Simulation summary

According to DFT (LDA), HfZr3Si4 (Pm) has a D(E) averaged from about 0.4 eV below to about 0.4 eV above E_F of 0.293 states/eV per atom.
According to DFT (r2SCAN), GeSi15 (No. 38) (+1.5% biaxial strain in the (010) plane) has an a-axis length of 7.833 Å, a cell length b of 7.661 Å, a unit-cell parameter c of 11.06 Å, a crystal density of 2.472 g cm⁻³, a mean nearest-neighbor separation of 2.366 Å and a shortest Ge–neighbor distance in the first coordination shell of 2.402 Å.